Computed values

| formula | space group | system | theory | remark | result |
|---|---|---|---|---|---|
| K₃AlP₂ | #2 | Si on the P site (Si_P), site 2i at 0.5 0.83 0.32, in the growth that favours it most | r²SCAN+rVV10 with HSE06 band edges | further charges may be stable | defect formation energy at the valence band maximum (q = +1) 1.45 eV; defect formation energy at the valence band maximum (q = 0) 0.86 eV; defect formation energy at the valence band maximum (q = -1) 1.67 eV |
| CsK₂ | #194 | (0001) face, top layer a half-occupied layer of K, then Cs | r2SCAN meta-GGA | - | E_surf 0.11 J m-2 |
| iron trialuminide (FeAl₃) | #136 | Fe vacancy defect (Vac_Fe) | r²SCAN with HSE06 band edges | - | zero-phonon line for hole capture in charge state -1 0.35 eV; Franck–Condon shift for hole capture at charge -1 0.06 eV; emission maximum assuming radiative hole capture by a center of charge -1 0.28 eV; photoluminescence linewidth at 300 K for recombination of a valence-band hole with the defect in charge state -1 0.13 eV |
| Mn₃Ni₀.₇₅Cu₀.₂₅N | #221 | random substitutional alloy | r2SCAN meta-GGA | - | V/N 11.8 Å^3/atom |
| cubic boron arsenide | - | B antisite on the As site (B_As), in the growth that favours it most | r²SCAN with HSE06 band edges | further charges may be stable | defect formation energy at the valence band maximum (q = 0) 3.23 eV; defect formation energy at the valence band maximum (q = -1) 3.50 eV; defect formation energy at the valence band maximum (q = -2) 4.06 eV |
| indium phosphide (InP) | - | Zn-Zn pair (Zn_In–Zn_In) | HSE06 hybrid DFT | - | E_bind (Fermi energy at mid-gap, energy cost of separating the pair) -0.31 eV; E_bind (Fermi energy at the conduction band edge, energy cost of separating the pair) -0.31 eV |
| GaAl2N3 | Cm | interstitial H, in the growth that favours it most | r²SCAN with HSE06 band edges | - | formation energy with the Fermi level at midgap 2.27 eV |
| Sr₂InTaO₆ | #14 | (001) face, top layer 2 O, then InTa, from the bulk band edges | HSE06 hybrid DFT | - | conduction band minimum below the vacuum level 1.09 eV |
| LiTlHPO3 | C2 | F on O's site, site 4c at 0.14 0.19 0.27 | r²SCAN+rVV10 with HSE06 band edges | - | charge-state transition level (+/-) referenced to the VBM 3.45 eV; charge-state transition level (+/-) under the CBM 1.69 eV |
| orthorhombic barium disilicate | - | O vacancy defect (Vac_O), site 8d at 0.09 0.04 0.76 | r²SCAN with HSE06 band edges | further charges may be stable | no-phonon line energy for electron trapping by the defect in charge state +1 3.65 eV; reorganisation energy λ for electron capture by a centre of charge +1 1.58 eV; average vibrational quantum for electron capture by a centre of charge +1 74 meV; HR factor S, lower limit (e⁻ capture, charge state +1) 21.3; configuration-coordinate crossing-point barrier for electron capture by the +1 charge state 0.68 eV; PL peak position for radiative electron capture by the +1 charge state 2.07 eV |
| Y₃Ir₂Ge₃ | #63 | neutral Ir vacancy defect (Vac_Ir), Ir-rich | r2SCAN meta-GGA | - | defect formation energy without geometry optimisation 2.18 eV; total moment difference (final − initial) 0.0 μB |
| SrGaGeH | #156 | (01-11) face, top layer Ga, then Sr | r2SCAN meta-GGA | - | WF 3.74 eV |
| VOSe | #156 | - | r²SCAN+rVV10 | - | V magnetic moment 1.12 μB; O magnetic moment -0.03 μB; Se magnetic moment -0.20 μB |
| Ca2MnWO6 | P21/c | (010) surface, ending in O over O, from the bulk band edges | r²SCAN+U | - | conduction band minimum below the vacuum level 3.24 eV |
| beta-silicon nitride | #176 | C-vacancy pair (C_Si–Vac_N) | PBE0 | C_Si–v_N can rearrange into a lower defect | charge-state transition level (3+/+) referenced to the VBM 1.17 eV; charge-state transition level (+/0) referenced to the VBM 3.49 eV; charge-state transition level (0/-) referenced to the VBM 4.05 eV; charge-state transition level (-/2-) referenced to the VBM 4.31 eV |
| K₃Na₂SnP₃ | #64 | Sn vacancy defect (Vac_Sn) | HSE06 hybrid DFT | further charges may be stable | charge-state transition level (2+/+) referenced to the VBM 0.71 eV; charge-state transition level (2+/+) under the CBM 1.12 eV; charge-state transition level (+/0) referenced to the VBM 0.85 eV; charge-state transition level (+/0) under the CBM 0.97 eV |